Relaxed structures from a DFT study of these cases:
- MoCl5 adsorbed on a full inhibitor layer of butanal (bound by butanal + H* → C4H9O*; 3.0 per nm²) on hydroxylated monoclinic ZrO2(-111), with 4.5 bridging OH per nm²
- the reaction MoCl5 → MoCl4* + Cl* at a full inhibitor layer of butanal (bound by butanal + H* → C4H9O*; 3.0 per nm²) on hydroxylated monoclinic ZrO2(-111), with 4.5 bridging OH per nm²
- the reaction O-H* + MoCl5 → O-MoCl4* + HCl at a full inhibitor layer of butanal (bound by butanal + H* → C4H9O*; 3.0 per nm²) on hydroxylated monoclinic ZrO2(-111), with 4.5 bridging OH per nm²
- the reaction [C4H8O]H* + MoCl5 → [C4H8O]MoCl4* + HCl at a full inhibitor layer of butanal (bound by butanal + H* → C4H9O*; 3.0 per nm²) on hydroxylated monoclinic ZrO2(-111), with 4.5 bridging OH per nm²
- MoCl5 adsorbed on a full inhibitor layer of butanal (bound by butanal + H* → C4H9O*; 3.0 per nm²), less one molecule per cell, on hydroxylated monoclinic ZrO2(-111), with 4.5 bridging OH per nm²
- the reaction MoCl5 → MoCl4* + Cl* at a full inhibitor layer of butanal (bound by butanal + H* → C4H9O*; 3.0 per nm²), less one molecule per cell, on hydroxylated monoclinic ZrO2(-111), with 4.5 bridging OH per nm²
- the reaction [C4H8O]H* + MoCl5 → [C4H8O]MoCl4* + HCl at a full inhibitor layer of butanal (bound by butanal + H* → C4H9O*; 3.0 per nm²), less one molecule per cell, on hydroxylated monoclinic ZrO2(-111), with 4.5 bridging OH per nm²
- the reaction O-H* + MoCl5 → O-MoCl4* + HCl at a full inhibitor layer of butanal (bound by butanal + H* → C4H9O*; 3.0 per nm²), less one molecule per cell, on hydroxylated monoclinic ZrO2(-111), with 4.5 bridging OH per nm²

They can include metastable forms and reference structures, such as a clean host or a free molecule. Learned potentials proposed many of the starting structures, and made any amorphous part.

A slab (C16Cl5H44MoO82Zr36, net moment 1 μB), relaxed in r2SCAN+rVV10 with the first 45 atoms held:
184
Lattice="11.9703 0 0 -4.9808 11.1149 0 0 0 30" pbc="T T F"
H 0.136 2.003 6.001
H 6.455 5.707 6.001
H 0.808 9.414 6
H 7.439 2.711 6.131
H 1.79 6.416 6.131
H -3.862 10.115 6.135
O -0.314 2.757 6.399
O 6.005 6.461 6.4
O 0.357 10.167 6.4
O 7.946 3.331 6.665
O 2.297 7.037 6.664
O -3.355 10.739 6.665
O 10.665 0.424 7.316
O 5.014 4.129 7.315
O -0.636 7.834 7.316
O 4.149 0.677 7.63
O 8.146 0.699 7.563
Zr 9.684 2.355 7.648
O -1.501 4.382 7.631
O 2.496 4.404 7.561
Zr 4.033 6.059 7.648
O -3.155 8.109 7.562
O 4.819 8.087 7.63
Zr -1.617 9.764 7.648
Zr 3.741 2.632 8.046
Zr -1.91 6.337 8.046
Zr 4.411 10.042 8.046
Zr 6.226 0.108 8.101
Zr 0.575 3.813 8.1
Zr 6.894 7.518 8.101
O 1.751 2.014 8.175
O 8.07 5.719 8.178
O 2.42 9.424 8.178
Zr 0.501 0.4 8.405
Zr 6.821 4.106 8.405
Zr 1.17 7.811 8.405
O 5.89 2.14 8.743
O 0.24 5.845 8.743
O 6.559 9.55 8.743
O -0.659 2.231 9.026
O 5.661 5.936 9.027
O 0.01 9.641 9.027
O 8.57 3.07 9.241
O 2.919 6.775 9.241
O -2.731 10.48 9.241
O 3.795 3.029 9.987
O -1.842 6.738 9.979
O 4.476 10.441 9.982
O 6.673 0.188 10.305
O 1.038 3.891 10.318
O 7.349 7.601 10.304
O 0.249 0.323 10.541
O 6.56 4.022 10.539
O 0.914 7.724 10.544
Zr -0.085 5.734 10.848
Zr 5.538 2.041 10.865
Zr 6.227 9.445 10.851
O 4.238 0.46 11.026
O -1.4 4.166 11.017
O 4.915 7.879 11.02
Zr -0.263 2.335 11.156
Zr 6.049 6.035 11.153
Zr 0.404 9.744 11.156
Zr 8.622 3.55 11.251
Zr 2.971 7.262 11.262
Zr -2.681 10.957 11.269
O 9.759 1.736 11.443
O 4.102 5.443 11.443
O -1.546 9.142 11.449
Zr 8.421 0.164 11.564
Zr 2.791 3.863 11.604
Zr -2.879 7.576 11.566
O 8.131 5.576 11.847
O 1.801 1.859 11.9
O 2.475 9.288 11.866
O 7.307 1.989 12.059
O 1.66 5.7 12.096
O -3.998 9.406 12.074
O -1.144 6.572 12.429
O 5.207 10.323 12.446
O 4.505 2.882 12.461
O -0.164 2.861 13.177
O 6.151 6.565 13.157
O 0.505 10.281 13.157
O 8.979 3.655 13.442
O 3.342 7.399 13.445
O -2.33 11.066 13.496
O 8.113 0.084 13.675
O 2.469 3.781 13.728
O -3.2 7.47 13.684
Zr 1.557 1.78 14.047
O 6.536 3.918 14.016
Zr 7.864 5.469 13.981
Zr 2.209 9.198 14.027
O 0.886 7.625 14.095
O 0.242 0.203 14.243
Zr 7.7 2.093 14.293
Zr 2.079 5.831 14.337
Zr -1.078 7.007 14.359
Zr -3.572 9.474 14.358
Zr 5.234 10.762 14.382
Zr 4.563 3.339 14.458
O 5.759 1.488 14.648
Zr -1.27 3.606 14.699
Zr 5.056 7.33 14.696
O 6.438 8.906 14.726
Zr -0.58 11.005 14.724
O 0.147 5.241 14.77
O -1.48 8.986 14.833
O 9.751 1.654 14.913
O 4.121 5.351 14.878
O -2.349 5.453 15.117
O 3.993 9.237 15.123
O 3.3 1.763 15.189
O 0.456 2.585 15.704
O 6.728 6.172 15.716
O 1.104 10.001 15.706
O 2.331 6.874 16.18
O 7.633 2.745 16.272
H 5.868 4.707 16.341
H 7.184 6.655 16.414
H 0.873 9.326 16.353
O -3.417 9.942 16.367
H 11.308 0.492 16.649
O 5.555 3.795 16.563
O 4.487 7.372 16.935
H 4.262 8.32 16.932
H 3.162 0.579 17.024
C 0.275 2.99 17.003
O -1.04 3.642 16.984
O -1.368 10.835 16.967
H -1.818 8.875 17.073
H 5.591 1.299 17.218
C 6.686 3.108 17.167
C 3.199 6.68 17.213
C -2.388 9.795 17.24
H 1.01 3.759 17.293
H -0.965 4.572 17.274
H 3.517 5.635 17.308
H 9.394 1.845 17.634
H 2.502 9.2 17.643
C 11.255 0.716 17.719
H 1.302 1.445 17.943
C 6.153 1.901 17.937
H 7.123 3.84 17.879
H 9.188 0.131 17.963
C 0.282 1.84 17.988
H 3.462 2.538 18.098
C 9.826 0.998 18.161
H 7.028 1.309 18.214
H 7.31 8.856 18.198
H 6.637 10.931 18.217
Cl -0.963 6.5 18.281
C 2.663 7.228 18.53
H 1.635 6.871 18.608
C 2.693 8.755 18.627
H 4.18 3.998 18.745
C -2.835 9.865 18.689
H -3.445 7.815 18.914
H 3.697 9.08 18.922
H -3.234 10.861 18.904
H 0.148 2.238 18.999
C 4.01 2.942 18.955
C -3.9 8.81 18.984
H 9.788 1.194 19.238
C 5.319 2.19 19.18
H 0.658 9.082 19.293
H -1.963 9.72 19.335
H 3.226 6.791 19.361
H 5.094 1.221 19.637
C 1.678 9.302 19.621
H 1.771 10.385 19.729
H 3.368 2.868 19.836
Cl 8.873 4.538 19.77
H 5.929 2.731 19.913
Cl 0.814 4.643 20.242
C 7.415 8.993 20.346
H 6.906 9.959 20.405
Mo -1.226 5.541 20.458
H 6.673 8.215 20.538
H 1.811 8.853 20.609
H -3.821 8.961 21.153
Cl -1.251 7.613 21.294
Cl -1.441 4.643 22.56

A slab (C16Cl5H44MoO82Zr36, net moment 1 μB), relaxed in r2SCAN+rVV10 with the first 45 atoms held:
184
Lattice="11.9703 0 0 -4.9808 11.1149 0 0 0 30" pbc="T T F"
H 0.136 2.003 6.001
H 6.455 5.707 6.001
H 0.808 9.414 6
H 7.439 2.711 6.131
H 1.79 6.416 6.131
H -3.862 10.115 6.135
O -0.314 2.757 6.399
O 6.005 6.461 6.4
O 0.357 10.167 6.4
O 7.946 3.331 6.665
O 2.297 7.037 6.664
O -3.355 10.739 6.665
O 10.665 0.424 7.316
O 5.014 4.129 7.315
O -0.636 7.834 7.316
O 4.149 0.677 7.63
O 8.146 0.699 7.563
Zr 9.684 2.355 7.648
O -1.501 4.382 7.631
O 2.496 4.404 7.561
Zr 4.033 6.059 7.648
O -3.155 8.109 7.562
O 4.819 8.087 7.63
Zr -1.617 9.764 7.648
Zr 3.741 2.632 8.046
Zr -1.91 6.337 8.046
Zr 4.411 10.042 8.046
Zr 6.226 0.108 8.101
Zr 0.575 3.813 8.1
Zr 6.894 7.518 8.101
O 1.751 2.014 8.175
O 8.07 5.719 8.178
O 2.42 9.424 8.178
Zr 0.501 0.4 8.405
Zr 6.821 4.106 8.405
Zr 1.17 7.811 8.405
O 5.89 2.14 8.743
O 0.24 5.845 8.743
O 6.559 9.55 8.743
O -0.659 2.231 9.026
O 5.661 5.936 9.027
O 0.01 9.641 9.027
O 8.57 3.07 9.241
O 2.919 6.775 9.241
O -2.731 10.48 9.241
O 3.792 3.026 9.991
O -1.845 6.732 9.977
O 4.474 10.433 9.982
O 6.672 0.186 10.307
O 1.039 3.885 10.319
O 7.346 7.599 10.302
O 0.25 0.324 10.541
O 6.56 4.023 10.538
O 0.914 7.722 10.543
Zr -0.08 5.731 10.844
Zr 6.227 9.441 10.847
Zr 5.536 2.043 10.869
O 4.237 0.462 11.031
O -1.396 4.167 11.032
O 4.915 7.876 11.036
Zr -0.262 2.335 11.16
Zr 6.048 6.032 11.157
Zr 0.402 9.744 11.152
Zr 8.621 3.551 11.25
Zr 2.97 7.249 11.264
Zr -2.682 10.958 11.271
O 9.757 1.737 11.432
O 4.102 5.438 11.444
O -1.551 9.145 11.44
Zr 8.422 0.169 11.561
Zr 2.791 3.855 11.616
Zr -2.882 7.58 11.558
O 1.797 1.855 11.918
O 8.128 5.577 11.851
O 2.476 9.275 11.866
O 7.312 1.994 12.052
O 1.661 5.693 12.092
O -4.003 9.407 12.073
O -1.133 6.594 12.416
O 5.222 10.336 12.441
O 4.509 2.887 12.468
O -0.167 2.829 13.189
O 6.142 6.549 13.166
O 0.498 10.271 13.151
O 8.99 3.662 13.443
O 3.332 7.381 13.478
O -2.355 11.063 13.501
O 8.106 0.071 13.658
O 2.464 3.772 13.745
O -3.206 7.469 13.671
O 6.549 3.91 14.026
Zr 7.858 5.467 13.986
Zr 2.2 9.202 14.011
Zr 1.537 1.769 14.069
O 0.901 7.617 14.168
Zr 7.713 2.085 14.297
Zr -1.077 7.013 14.339
O 0.257 0.18 14.356
Zr 2.089 5.8 14.361
Zr -3.565 9.453 14.366
Zr 5.234 10.74 14.376
Zr 4.581 3.323 14.474
O 5.773 1.49 14.654
Zr -1.269 3.652 14.69
O 0.123 5.216 14.696
Zr 5.063 7.316 14.715
O 6.428 8.888 14.707
Zr -0.579 11.02 14.721
O -1.47 8.998 14.782
O 9.758 1.613 14.865
O 4.147 5.333 14.892
O -2.353 5.488 15.115
O 3.971 9.233 15.141
O 3.304 1.748 15.167
O 6.729 6.192 15.739
O 1.125 10.048 15.693
O 0.373 2.572 15.766
O 7.808 2.772 16.268
O 2.233 6.592 16.282
H 5.919 4.657 16.386
H 7.221 6.703 16.391
H 0.963 9.444 16.424
O -3.409 9.672 16.43
O 5.653 3.728 16.575
H 3.972 8.307 16.811
H 10.562 0.705 16.926
O 4.317 7.4 16.937
O -1.409 10.764 16.926
C -0.202 2.453 17.009
H 9.723 2.742 16.957
O -1.422 3.275 16.951
H -1.652 8.782 16.978
H 5.961 1.158 17.138
H 0.305 0.38 17.18
H 3.131 0.478 17.174
C 6.823 3.088 17.176
C -2.308 9.625 17.221
C 3.158 6.542 17.274
H 3.628 5.556 17.375
C 11.454 1.042 17.473
H -2.552 6.848 17.662
H 0.428 2.961 17.758
C 6.33 1.849 17.9
H 7.213 3.838 17.882
H 0.892 8.089 17.86
H 2.335 9.087 18.049
H 8.285 0.996 18.083
Cl 2.857 2.862 18.176
H 5.489 2.122 18.539
C 1.749 8.284 18.516
H 7.586 8.323 18.456
C 2.576 7.007 18.604
C 7.417 1.175 18.727
C -2.693 7.019 18.734
C -2.662 9.584 18.693
H 4.684 10.53 18.907
H 7.06 0.189 19.035
C 11.19 0.956 18.971
H 1.935 6.2 18.976
C -3.449 8.314 19.026
H -3.248 10.473 18.951
H 8.733 6.155 19.121
H 6.323 9.91 19.065
H -1.703 7.022 19.199
H 10.496 1.748 19.271
H 3.392 7.132 19.322
H -1.737 9.613 19.278
C 5.655 10.712 19.378
H 0.155 1.152 19.508
H 8.27 2.93 19.708
H 0.633 9.641 19.798
C 1.258 8.749 19.88
C 7.822 1.967 19.965
Cl 4.848 4.654 19.97
H -3.728 8.343 20.083
Mo 3.124 3.322 20.438
H 0.667 7.97 20.368
Cl 0.97 3.926 20.535
H 2.096 8.989 20.54
H 5.521 10.639 20.458
H 8.546 1.418 20.57
H 6.951 2.168 20.596
Cl 3.664 1.172 20.76
Cl 3.356 3.716 22.7

A slab (C16Cl5H44MoO82Zr36, net moment 1 μB), relaxed in r2SCAN+rVV10 with the first 45 atoms held:
184
Lattice="11.9703 0 0 -4.9808 11.1149 0 0 0 30" pbc="T T F"
H 0.136 2.003 6.001
H 6.455 5.707 6.001
H 0.808 9.414 6
H 7.439 2.711 6.131
H 1.79 6.416 6.131
H -3.862 10.115 6.135
O -0.314 2.757 6.399
O 6.005 6.461 6.4
O 0.357 10.167 6.4
O 7.946 3.331 6.665
O 2.297 7.037 6.664
O -3.355 10.739 6.665
O 10.665 0.424 7.316
O 5.014 4.129 7.315
O -0.636 7.834 7.316
O 4.149 0.677 7.63
O 8.146 0.699 7.563
Zr 9.684 2.355 7.648
O -1.501 4.382 7.631
O 2.496 4.404 7.561
Zr 4.033 6.059 7.648
O -3.155 8.109 7.562
O 4.819 8.087 7.63
Zr -1.617 9.764 7.648
Zr 3.741 2.632 8.046
Zr -1.91 6.337 8.046
Zr 4.411 10.042 8.046
Zr 6.226 0.108 8.101
Zr 0.575 3.813 8.1
Zr 6.894 7.518 8.101
O 1.751 2.014 8.175
O 8.07 5.719 8.178
O 2.42 9.424 8.178
Zr 0.501 0.4 8.405
Zr 6.821 4.106 8.405
Zr 1.17 7.811 8.405
O 5.89 2.14 8.743
O 0.24 5.845 8.743
O 6.559 9.55 8.743
O -0.659 2.231 9.026
O 5.661 5.936 9.027
O 0.01 9.641 9.027
O 8.57 3.07 9.241
O 2.919 6.775 9.241
O -2.731 10.48 9.241
O 3.792 3.025 9.99
O -1.846 6.731 9.978
O 4.474 10.432 9.982
O 6.672 0.186 10.307
O 1.039 3.885 10.318
O 7.345 7.599 10.303
O 0.25 0.324 10.541
O 6.56 4.023 10.538
O 0.914 7.722 10.543
Zr -0.081 5.731 10.844
Zr 6.227 9.441 10.847
Zr 5.537 2.042 10.868
O 4.237 0.462 11.031
O -1.395 4.168 11.033
O 4.915 7.875 11.036
Zr -0.262 2.334 11.16
Zr 6.048 6.032 11.157
Zr 0.401 9.744 11.152
Zr 8.621 3.551 11.251
Zr 2.97 7.249 11.265
Zr -2.683 10.959 11.271
O 9.758 1.736 11.431
O 4.102 5.437 11.444
O -1.552 9.146 11.44
Zr 8.422 0.168 11.561
Zr 2.79 3.853 11.614
Zr -2.882 7.58 11.559
O 1.797 1.855 11.917
O 8.128 5.577 11.851
O 2.476 9.274 11.866
O 7.312 1.993 12.052
O 1.66 5.693 12.092
O -4.003 9.408 12.074
O -1.131 6.598 12.415
O 5.221 10.333 12.442
O 4.509 2.885 12.467
O -0.167 2.828 13.189
O 6.142 6.551 13.167
O 0.497 10.268 13.152
O 8.99 3.661 13.442
O 3.331 7.379 13.478
O -2.355 11.065 13.503
O 8.106 0.07 13.658
O 2.464 3.77 13.742
O -3.206 7.469 13.671
O 6.549 3.91 14.024
Zr 7.857 5.467 13.987
Zr 2.199 9.201 14.012
Zr 1.536 1.769 14.072
O 0.903 7.617 14.178
O 0.253 0.18 14.35
Zr 7.715 2.084 14.296
Zr -1.078 7.014 14.34
Zr 2.088 5.796 14.358
Zr -3.566 9.455 14.366
Zr 5.232 10.738 14.377
Zr 4.582 3.322 14.47
O 5.773 1.489 14.651
Zr -1.268 3.652 14.688
O 0.12 5.216 14.687
Zr 5.062 7.314 14.716
O 6.428 8.888 14.712
Zr -0.579 11.021 14.722
O -1.471 8.998 14.785
O 9.757 1.61 14.869
O 4.147 5.333 14.89
O -2.354 5.489 15.114
O 3.969 9.228 15.143
O 3.304 1.749 15.17
O 6.727 6.189 15.741
O 1.128 10.051 15.694
O 0.374 2.576 15.764
O 7.809 2.777 16.264
O 2.224 6.557 16.291
H 5.916 4.652 16.387
H 7.22 6.696 16.396
H 0.965 9.454 16.43
O -3.405 9.701 16.425
O 5.651 3.723 16.576
H 3.952 8.292 16.817
O -1.422 3.291 16.946
O 4.303 7.388 16.937
O -1.395 10.766 16.938
H 10.573 0.72 16.975
C -0.197 2.478 17.013
H 9.728 2.75 16.954
H -1.662 8.787 16.98
H 5.99 1.143 17.128
H 0.319 0.411 17.224
H 3.149 0.483 17.184
C 6.825 3.084 17.174
C -2.309 9.637 17.223
C 3.151 6.52 17.279
H 3.631 5.537 17.381
C 11.466 1.076 17.506
H -2.615 6.872 17.636
H 0.431 3.005 17.749
C 6.341 1.839 17.893
H 7.212 3.833 17.882
H 0.897 8.072 17.851
H 8.305 1.012 18.097
H 2.34 9.065 18.065
Cl 2.86 2.884 18.226
H 7.543 8.383 18.428
H 5.488 2.098 18.521
C 1.745 8.261 18.52
C 2.567 6.982 18.609
C 7.428 1.182 18.732
C -2.776 7.03 18.706
C -2.674 9.593 18.692
H 7.081 0.191 19.04
C 11.217 1.033 19.01
H 1.923 6.174 18.974
C -3.498 8.341 19.006
H -3.238 10.495 18.954
H 4.723 10.595 19.016
H 8.616 6.176 19.067
H -1.796 6.992 19.192
H 6.367 9.993 19.182
H 10.521 1.831 19.29
H 3.381 7.103 19.331
H -1.753 9.593 19.284
H 0.186 1.255 19.53
C 5.695 10.802 19.47
H 8.237 2.955 19.718
H 0.621 9.619 19.792
Cl 4.95 4.683 19.9
C 1.237 8.721 19.879
C 7.812 1.981 19.973
H 8.186 8.366 20.061
H 0.631 7.944 20.353
Mo 3.28 3.324 20.469
H 8.548 1.449 20.578
H 6.936 2.159 20.602
H 2.066 8.95 20.554
H 5.572 10.768 20.554
Cl 1.139 3.933 20.716
Cl 3.789 1.159 20.75
Cl 3.644 3.704 22.714

A slab (C16H44O82Zr36), relaxed in r2SCAN+rVV10 with the first 45 atoms held:
178
Lattice="11.9703 0 0 -4.9808 11.1149 0 0 0 27.5" pbc="T T F"
H 0.136 2.003 6.001
H 6.455 5.707 6.001
H 0.808 9.414 6
H 7.439 2.711 6.131
H 1.79 6.416 6.131
H -3.862 10.115 6.135
O -0.314 2.757 6.399
O 6.005 6.461 6.4
O 0.357 10.167 6.4
O 7.946 3.331 6.665
O 2.297 7.037 6.664
O -3.355 10.739 6.665
O 10.665 0.424 7.316
O 5.014 4.129 7.315
O -0.636 7.834 7.316
O 4.149 0.677 7.63
O 8.146 0.699 7.563
Zr 9.684 2.355 7.648
O -1.501 4.382 7.631
O 2.496 4.404 7.561
Zr 4.033 6.059 7.648
O -3.155 8.109 7.562
O 4.819 8.087 7.63
Zr -1.617 9.764 7.647
Zr 3.741 2.632 8.046
Zr -1.91 6.337 8.046
Zr 4.411 10.042 8.046
Zr 6.226 0.108 8.101
Zr 0.575 3.813 8.1
Zr 6.894 7.518 8.101
O 1.751 2.014 8.175
O 8.07 5.719 8.178
O 2.42 9.424 8.178
Zr 0.501 0.4 8.405
Zr 6.821 4.106 8.405
Zr 1.17 7.811 8.405
O 5.89 2.14 8.743
O 0.24 5.845 8.743
O 6.559 9.55 8.743
O -0.659 2.231 9.026
O 5.661 5.936 9.027
O 0.01 9.641 9.027
O 8.57 3.07 9.241
O 2.919 6.775 9.241
O -2.731 10.48 9.241
O 3.792 3.026 9.989
O -1.847 6.731 9.978
O 4.473 10.431 9.984
O 6.673 0.185 10.307
O 1.038 3.884 10.317
O 7.346 7.599 10.304
O 0.249 0.322 10.54
O 6.56 4.022 10.539
O 0.915 7.723 10.542
Zr -0.082 5.73 10.843
Zr 6.226 9.442 10.849
Zr 5.539 2.041 10.868
O 4.238 0.461 11.033
O -1.396 4.167 11.039
O 4.915 7.876 11.039
Zr 0.402 9.743 11.149
Zr -0.262 2.333 11.159
Zr 6.05 6.032 11.156
Zr 8.62 3.546 11.254
Zr 2.97 7.248 11.264
Zr -2.683 10.958 11.27
O 9.757 1.734 11.429
O 4.102 5.438 11.443
O -1.552 9.146 11.437
Zr 8.422 0.169 11.565
Zr 2.79 3.855 11.611
Zr -2.881 7.581 11.56
O 1.796 1.855 11.914
O 8.132 5.574 11.852
O 2.477 9.274 11.867
O 7.311 1.991 12.055
O 1.659 5.695 12.088
O -4.003 9.408 12.077
O -1.126 6.606 12.415
O 5.221 10.336 12.446
O 4.509 2.886 12.463
O 0.497 10.259 13.15
O -0.174 2.816 13.189
O 6.146 6.549 13.163
O 8.99 3.653 13.45
O 3.324 7.381 13.481
O -2.353 11.066 13.505
O 8.106 0.071 13.665
O 2.461 3.767 13.737
O -3.205 7.466 13.672
O 6.552 3.906 14.031
Zr 7.859 5.464 13.985
Zr 2.2 9.202 14.012
Zr 1.534 1.769 14.069
O 0.906 7.617 14.21
Zr 7.712 2.083 14.317
Zr -1.079 7.008 14.342
O 0.256 0.174 14.357
Zr 2.086 5.793 14.362
Zr -3.567 9.451 14.368
Zr 5.233 10.739 14.383
Zr 4.576 3.322 14.464
O 5.762 1.483 14.64
Zr -1.264 3.643 14.693
O 0.114 5.21 14.67
Zr 5.062 7.315 14.71
O 6.428 8.887 14.71
Zr -0.577 11.017 14.713
O -1.473 8.995 14.79
O 9.753 1.61 14.897
O 4.15 5.334 14.865
O -2.356 5.482 15.119
O 3.97 9.225 15.144
O 3.295 1.754 15.188
O 6.726 6.19 15.736
O 1.121 10.045 15.706
O 0.397 2.581 15.75
O 7.753 2.738 16.294
O 2.207 6.469 16.319
H 5.906 4.67 16.358
H 7.218 6.696 16.392
H 0.934 9.407 16.402
O -3.416 9.672 16.438
O 5.617 3.75 16.561
H 3.907 8.239 16.83
O 4.284 7.343 16.915
O -1.435 10.802 16.91
H 3.038 0.508 17.013
H 10.632 0.745 16.954
C -0.135 2.493 17.018
H 9.799 2.754 17.005
O -1.366 3.31 16.972
H -1.641 8.817 16.991
H 0.362 0.422 17.245
H 5.788 1.216 17.168
C 6.765 3.091 17.183
C -2.312 9.652 17.225
H 3.684 5.463 17.334
C 3.17 6.43 17.275
C -0.458 1.096 17.509
H 0.51 3.023 17.733
H -2.55 6.899 17.685
C 6.211 1.885 17.921
H 7.166 3.84 17.883
H 0.93 7.952 17.963
H 8.097 0.888 18.061
H 2.371 8.945 18.159
H 7.596 8.365 18.508
H 5.396 2.219 18.573
C 2.628 6.845 18.637
C 1.798 8.123 18.61
C 7.267 1.144 18.729
C -2.653 9.633 18.7
C -2.674 7.07 18.758
H -3.246 10.52 18.949
C 11.22 1.047 19.005
H 2.003 6.022 19.001
H 4.726 10.611 18.958
H 6.845 0.193 19.069
C -3.429 8.363 19.059
H 6.367 10.003 19.144
H 8.761 6.204 19.155
H -1.676 7.076 19.207
H 10.507 1.835 19.268
H 3.467 6.945 19.332
H -1.723 9.68 19.276
C 5.691 10.808 19.434
H 0.168 1.273 19.559
H 8.29 2.844 19.636
C 7.772 1.93 19.935
C 1.335 8.542 19.999
H 0.696 9.426 19.96
H -3.686 8.397 20.122
H 8.467 1.339 20.534
H 0.767 7.74 20.477
H 5.546 10.755 20.515
H 6.94 2.221 20.581
H 2.186 8.774 20.644

A slab (C16Cl5H44MoO82Zr36, net moment 1 μB), relaxed in r2SCAN+rVV10 with the first 45 atoms held:
184
Lattice="11.9703 0 0 -4.9808 11.1149 0 0 0 30" pbc="T T F"
H 0.136 2.003 6.001
H 6.455 5.707 6.001
H 0.808 9.414 6
H 7.439 2.711 6.131
H 1.79 6.416 6.131
H -3.862 10.115 6.135
O -0.314 2.757 6.399
O 6.005 6.461 6.4
O 0.357 10.167 6.4
O 7.946 3.331 6.665
O 2.297 7.037 6.664
O -3.355 10.739 6.665
O 10.665 0.424 7.316
O 5.014 4.129 7.315
O -0.636 7.834 7.316
O 4.149 0.677 7.63
O 8.146 0.699 7.563
Zr 9.684 2.355 7.648
O -1.501 4.382 7.631
O 2.496 4.404 7.561
Zr 4.033 6.059 7.648
O -3.155 8.109 7.562
O 4.819 8.087 7.63
Zr -1.617 9.764 7.648
Zr 3.741 2.632 8.046
Zr -1.91 6.337 8.046
Zr 4.411 10.042 8.046
Zr 6.226 0.108 8.101
Zr 0.575 3.813 8.1
Zr 6.894 7.518 8.101
O 1.751 2.014 8.175
O 8.07 5.719 8.178
O 2.42 9.424 8.178
Zr 0.501 0.4 8.405
Zr 6.821 4.106 8.405
Zr 1.17 7.811 8.405
O 5.89 2.14 8.743
O 0.24 5.845 8.743
O 6.559 9.55 8.743
O -0.659 2.231 9.026
O 5.661 5.936 9.027
O 0.01 9.641 9.027
O 8.57 3.07 9.241
O 2.919 6.775 9.241
O -2.731 10.48 9.241
O 3.799 3.021 9.98
O -1.843 6.722 9.99
O 4.46 10.425 9.984
O 6.669 0.177 10.31
O 1.027 3.9 10.32
O 7.356 7.598 10.306
O 0.239 0.308 10.542
O 6.566 4.017 10.545
O 0.917 7.734 10.535
Zr 6.227 9.437 10.848
Zr 5.551 2.036 10.865
Zr -0.105 5.754 10.881
O 4.921 7.878 11.031
O 4.242 0.458 11.066
Zr -0.266 2.341 11.148
O -1.403 4.173 11.056
Zr 6.068 6.032 11.148
Zr 0.389 9.74 11.143
Zr 2.985 7.25 11.246
Zr 8.619 3.534 11.273
Zr -2.695 10.952 11.263
O 9.752 1.724 11.419
O 4.11 5.448 11.425
O -1.563 9.156 11.412
Zr 8.42 0.168 11.573
Zr 2.792 3.869 11.576
Zr -2.851 7.568 11.587
O 1.791 1.864 11.859
O 8.144 5.56 11.864
O 2.458 9.271 11.873
O 7.306 1.972 12.076
O 1.681 5.723 12.061
O -4.013 9.386 12.107
O 4.518 2.891 12.433
O 5.191 10.334 12.43
O -1.086 6.674 12.482
O 6.149 6.535 13.141
O -0.216 2.794 13.176
O 0.48 10.162 13.203
O 8.979 3.616 13.474
O 3.34 7.456 13.523
O -2.392 11.063 13.46
O 8.124 0.018 13.711
O 2.423 3.75 13.671
O -3.183 7.458 13.674
Zr 1.52 1.781 13.997
Zr 7.871 5.456 14.002
Zr 2.155 9.164 13.971
O 6.553 3.886 14.131
O 0.2 0.182 14.211
Zr 2.049 5.758 14.31
O 0.918 7.615 14.304
Zr 7.697 2.076 14.394
Zr 4.574 3.295 14.422
Zr -3.646 9.406 14.36
Zr 5.239 10.784 14.357
O 0.086 5.198 14.548
Zr -1.12 7.052 14.508
O 5.764 1.377 14.578
Zr -1.262 3.609 14.728
O 4.187 5.293 14.676
O 6.285 8.945 14.659
Zr -0.691 11.033 14.675
Zr 5.11 7.174 14.761
O -1.502 9.118 14.825
O 9.749 1.609 14.976
O 3.273 1.762 15.086
O -2.345 5.444 15.132
O 3.882 9.21 15.393
O 6.835 6.371 15.642
O 0.422 2.463 15.709
O 1.216 9.879 15.963
H 7.44 7.088 16.056
O -3.558 8.194 16.215
O 7.652 2.773 16.327
O 2.165 5.687 16.33
H 3.665 9.338 16.332
O -3.527 10.431 16.382
H 6.775 4.596 16.523
O 5.353 3.179 16.623
H -4.241 11.019 16.662
C 0.515 3.077 16.946
C 6.742 3.596 16.945
O 4.182 6.712 16.871
H 5.226 2.287 16.99
H 1.425 3.675 17.021
O -0.621 3.996 16.957
H 3.845 4.724 16.999
H -0.29 4.909 17.017
C 3.235 5.61 17.176
Cl -0.242 7.592 17.218
C -3.482 9.154 17.17
Cl 4.049 0.124 17.35
H 11.142 0.439 17.435
H 3.872 7.47 17.405
H 10.239 1.897 17.644
H -2.501 9.163 17.659
H 6.408 9.261 17.693
Mo 0.97 9.793 17.718
H 9.074 5.262 17.934
C 11.042 1.312 18.096
C 0.361 2.132 18.116
H 1.252 1.495 18.168
C 7.381 9.175 18.196
Cl 7.012 0.604 18.347
H 8.755 2.767 18.505
C 6.839 3.693 18.473
H 7.082 7.073 18.513
Cl 3.05 8.886 18.459
C 2.764 5.65 18.621
H 6.403 4.658 18.749
H 2.088 6.497 18.748
H 2.145 4.755 18.752
H -4.45 10.069 18.813
H 6.197 2.93 18.916
C 9.061 4.855 18.949
H 0.377 2.751 19.02
C 8.249 3.571 19.037
C 7.41 7.944 19.089
H -1.872 4.691 19.249
H 4.618 6.403 19.414
H 8.448 7.748 19.376
H 9.774 0.181 19.455
C 10.63 0.857 19.488
H 8.642 5.614 19.61
H 4.374 4.691 19.673
C 3.862 5.658 19.675
Cl 0.03 9.397 19.814
H 11.446 0.349 20.008
H 10.349 1.722 20.092
H 8.18 3.257 20.083
H 5.527 8.388 20.083
C 6.556 8.119 20.336
H 6.524 7.203 20.929
H 6.955 8.914 20.97
C 3.31 5.955 21.062
H 2.839 6.941 21.086
H 2.552 5.222 21.349
H 4.095 5.938 21.819
